Calculated properties

Within LDA on PBEsol geometries, randomly placed Al vacancies in YAl (Cmcm) (6.2 per 100 lattice sites, or 12% of the Al sites) (remark: even the perfect host changes shape in PBEsol, so it may not keep this structure; many defects may have changed form on relaxing; a cell changed shape, which a film might not allow; not fully relaxed) is found to have a density of states at the Fermi level of 1.0 states/(eV atom).